First-principles data

Formula  Space group  Case  measured  Functional  Remark  Work function [eV]
Zr2TaS6  C2/m  isolated sheet, 2-layer slab  -  HSE06+D3(BJ)  doubtful  5.27
SrMgZn  -  (001) film, about 8 Å thick (on the ordered crystal's own axes), with Ca for the outermost Sr  -  HSE06  doubtful  2.52
MgAg2Cu  I-4m2  (100) surface, 7.9 Å film  -  HSE06  -  3.84
Mg3Sc3Pd2Au  P-62m  (10-10) surface, 6.2 Å film  -  TM  -  3.48
MgYTl  -  (10-10)-cut slab, ~13 Å thick  -  LDA  -  3.61
Ba2Pt2In  C2/c  (010) surface plane, d_slab = 12.4 Å  -  r2SCAN+SOC  -  2.65
TaMo  P4/nmm  (100) surface plane, d_slab = 4.8 Å  -  PBEsol  -  3.91
PtAu3  I4/mmm  (100) surface, 8.2 Å film  -  HSE06  -  5.24
Sc4RhPd2Ag  R-3m  (10-10) surface plane, d_slab = 6.7 Å  -  HSE06  -  3.28
Co3PtNi2  -  (100)-cut slab, thickness ≈ 11 Å, indices referred to the ordered cell, Pd substituted for the outermost Ni  -  HSE06  doubtful: the cells may be in different spin or electronic states, so their differences needn't come from the stated change  4.33
SrMnSb2  P4/nmm  (101) surface plane, d_slab = 8.1 Å  -  HSE06  not the ground state; doubtful  3.78
La4InGa2  R-3m  (10-11) surface plane, d_slab = 8.9 Å  -  PBEsol  -  2.99
FeCoPtNi  I-4m2  (100) surface, 5.5 Å film  -  HISS  -  4.52
LaY5Al4  P4/mmm  (110) surface plane, d_slab = 7.5 Å  -  PBEsol  doubtful: the cell's symmetry or starting geometry may have kept it from a lower structure  3.45
Y2Pt2In3  C2/m  (001) surface plane, d_slab = 20.3 Å  -  HISS  -  4.10
Ti2MoPd  Fm-3m  (110) surface, 8.8 Å film  -  EV93  -  3.92
tetragonal WO3  P4/ncc  (101) surface plane, d_slab = 11.0 Å  WO3 (P21/c): work function 5.7 eV  PBEsol  -  5.84
IrGe  Pnma  (110) surface plane, d_slab = 9.0 Å  -  HSE03  -  4.68
TiWSi  Pnma  (001) surface plane, d_slab = 8.0 Å  -  TM  -  4.58
Ca2MgPd2  Immm  (100) surface plane, d_slab = 8.6 Å  -  HSE06  -  3.16
BaRu2As2  -  (101)-cut slab, thickness ≈ 8 Å, indices referred to the ordered cell, Bi substituted for the outermost As  -  r²SCAN  -  4.18
CaYS2  P4/mmm  (110) surface plane, d_slab = 11.0 Å  -  HSE12s  doubtful  1.84
Pt2ZnSi2  C2/m  (110) surface, 12.4 Å film  -  optB88-vdW  doubtful: the cells may differ in a second way, such as a distortion that only some of them made, so their differences needn't come from the stated change  4.91
RhCu5  Cmmm  (100) surface, 7.3 Å film  -  HISS  -  4.58
VCl3  R-3  isolated sheet, 2-layer slab  -  vdW-DF2  -  6.08
BaZn3Ga  I4mm  (100) surface plane, d_slab = 4.5 Å  -  r2SCAN+D3(BJ)-ATM+SOC  -  2.88
Ca3Hf2TaN6  C2/m  (100) surface plane, d_slab = 6.9 Å  -  PBEsol  -  1.98
Ag2Cu2In  R-3m  (10-11) surface plane, d_slab = 10.0 Å  -  r²SCAN  -  4.01
TaW4Mo4  I4/mmm  (100) surface plane, d_slab = 14.2 Å  -  r2SCAN+SOC  -  4.12
TiPdP  Pnma  (001) surface plane, d_slab = 10.9 Å  -  PBEsol  -  3.92
In3Se  R-3m  (10-10) surface, 6.8 Å film  -  r²SCAN  -  4.00
MnRhTe  F-43m  (110) surface, 8.6 Å film  -  HSEsol  -  4.65